Simulation summary

r2SCAN+rVV10 run on bare Si(100), with buckled dimers (p(2×2)), reaction BCl3 → BCl2* + Cl* (dissociative adsorption), periodic cell with a 1.18 nm² cross section (remark: this method missed its lab check on barriers; no saddle was found) finished: activation barrier (from the start of the path) = 0.00 eV
HSE06-D3(BJ)//r2SCAN+rVV10 with a ωB97M-V cluster correction run on amorphous SiO2 surface with a coverage of 4.1 OH/nm², etch step (*O)Si(OH)3 + H2O(g) → *OH + Si(OH)4(g) (H2O breaking the last Si-O back bond, with a neighbouring group of the surface as the proton's relay; once the site has reacted with 2 H2O), Si site with initial Si-O bond lengths of 1.61, 1.61, 1.63 and 1.65 Å, cleavage of the 1.63 Å bond, 1.45 nm² surface cell (remark: r2SCAN+rVV10 missed its lab check on barriers; one patch of a glass that a learned potential made; one site of one small amorphous model; the surface is metastable, as it has a lower form) finished: forward barrier from the adsorbed state = 1.57 eV, TS energy relative to isolated reactants = 0.89 eV, backward barrier from the surface-bound products = 1.12 eV, ΔE_overall (maximum of later-state minus earlier-state energy, incl. desorption) = 1.57 eV